Computed values

At the LDA level, Si2CGe [Pmc21] shows a density of states within about 0.4 eV of the Fermi level of 0.087 states/eV per atom.
At the HSE06 level, the Sc5Fe (100) surface [C2/m] (15.3 Å thick) shows a work function of 3.06 eV.
According to WC, the TaIrZn2 (110) surface [F-43m] (10.9 Å thick) has a work function of 4.72 eV.
At the r2SCAN level, Mg2YAs2 [P-3m1] shows a volume of 22.2 Å³ per atom.
According to HSE06, a V(In) (q = 0) center in K3InBr4 [I4/mmm] (32-site supercell) has a mean outward shift of the defect site's first shell of neighbours of 0.327 Å and a largest shift of a host atom of 0.428 Å.
At the r2SCAN level, a Nb(Hf) center in HfTi5N5 [C2/m] (1 of 4 replaced) shows a lattice constant a of 9.563 Å, a lattice constant b of 4.309 Å, a lattice constant c of 6.036 Å, a mean distance from the doped site to its 6 nearest neighbours of 2.163 Å and a change in volume per atom of -0.544 %.
According to r2SCAN, Ca substituting for Mg (site 1 of 3) in Mg5Zn2O7 [Immm] (20% Ca) has a calculated widest gap near the Fermi level of 3.453 eV and a calculated gap between filled and empty levels of 3.453 eV.
According to GFN1-xTB (tight binding), As substituting for Ge (site 1 of 3) in SnGe3Si10 [Cm] (1 in 6) has a calculated gap between filled and empty levels of 0.000 eV.
At the r2SCAN level, a Br(Te) center in TiTe [Pnma] (1 of 16 replaced) shows a density of states within about 0.4 eV of the Fermi level of 0.665 states/eV per atom.
At the HSEsol level, the Co5Ga4Al (110) surface [P4/mmm] (4.0 Å thick) shows a density of states within about 0.2 eV of the Fermi level of 0.243 states/eV per atom, a spin polarisation near the Fermi level of 14.81 % and a largest spin moment on one atom of 1.746 μB.
According to HSE06, MgTiRhPt [P-42m] (remark: doubtful) has a density of states within about 0.4 eV of the Fermi level of 0.447 states/eV per atom.
At the HISS+SOC level, KGeNO [Pca2_1] shows a calculated smallest direct gap of 5.397 eV.